First-principles data

SiH2 adsorbed on Mo/Si-terminated tetragonal MoSi2(110) | RPBE//rev-vdW-DF2 (remark: the same calculation in rev-vdW-DF2 missed its lab check) | ΔE_form (ref. SiH₄(g) and H₂(g)) -0.60 eV
amorphous indium gallium zinc oxide (In:Ga:Zn = 4:1:1 in atomic ratio) with interstitial fluorine, fluoride bridging three In atoms when the charge is -1, In–F bonds 2.16 Å, 2.26 Å and 2.38 Å long, EF at the conduction band bottom, F chemical potential taken from ½F₂ | HSE06 (relaxed in HSE06) (remark: a learned potential made the glass; not checked against measurements; one site in one model) | formation energy at charge -1 -2.74 eV
IrF* on Si-precovered Ir(111), 16.5 Si nm⁻², slab cell with a surface area of 1.03 nm² | optB88-vdW//rev-vdW-DF2 (remark: the same calculation in rev-vdW-DF2 missed its lab check on clean surfaces; the surface itself rearranges; the layer rearranges into a lower form than its reference; the layer is metastable) | formation energy w.r.t. Ir(s) + HF(g) + H₂(g) -1.08 eV | adsorption energy penalty vs. the clean surface (positive = weaker binding) -1.65 eV
CH₃CCHCCH₂(ads) on θ-CuAl₂(001) (Al-term., 10.9 O/nm² preadsorbed), slab cell with a surface area of 1.46 nm² | rev-vdW-DF2 (remark: this method missed its lab check on clean surfaces; the surface itself rearranges; the layer rearranges into a higher form than its reference, and a lower one may exist; the layer has a lower arrangement that the search missed; may include a further rebuilding of the surface) | ΔE_form (ref. CH₄(g) and H₂(g)) 4.57 eV | adsorption energy penalty vs. the clean surface (positive = weaker binding) 0.11 eV